Computed values

compound & space group & case & functional & remark & highest phonon wavenumber at q = 0 (without LO–TO splitting) [cm-1] \\
\hline
Al$_{3}$Cu$_{2}$Co$_{2}$ & I4mm & - & PET-OMat-S (machine-learned potential) & without LO-TO splitting & 355 \\
Sn$_{4}$PdSc$_{5}$ & P4/mmm & - & GGA-PBEsol & without LO-TO splitting & 235 \\
C$_{7}$H$_{4}$Cl$_{2}$O & P2$_{1}$ & pressurized to 4 GPa & rVV10 & without LO-TO splitting & 3162 \\
Re$_{5}$WNb$_{2}$ & Imm2 & - & MACE-MPA-0 (machine-learned potential) & without LO-TO splitting & 231 \\
AgNi2SbTe4 & I-42m & - & GGA-PBEsol & without LO-TO splitting & 229 \\
Ti$_{2}$N$_{2}$S & Cmc2$_{1}$ & -2% axial strain in the [001] direction & GGA-PBEsol & without LO-TO splitting & 773 \\
YCuC & P42/mmc & - & HSE & without LO-TO splitting & 705 \\
LiNi$_{2}$AgSc$_{4}$ & R$\bar{3}$m & - & PET-OMat-S (machine-learned potential) & without LO-TO splitting & 387 \\
C6H4S4 & P-1 & at 0.5 GPa & r²SCAN+D3(BJ) & without LO-TO splitting & 3231 \\
HfPtSSe3 & Pm & - & rVV10 & without LO-TO splitting & 353 \\
RuAg$_{3}$F$_{7}$ & Cm & - & SevenNet-0 (machine-learned potential) & without LO-TO splitting & 482 \\
Rh4NiAl5 & P4/mmm & - & GGA-PBEsol & without LO-TO splitting & 409 \\